Simulation summary

formula; space group; theory; elastic stiffness C44 [GPa]; elastic stiffness C55 [GPa]; elastic stiffness C66 [GPa]; elastic stiffness C15 [GPa]; elastic stiffness C25 [GPa]; elastic stiffness C35 [GPa]
C7H6CdN4S2; P2_1/c, No. 14; r2SCAN+rVV10; 10.5; 13.5; 6.1; -2.3; 3.7; -10.6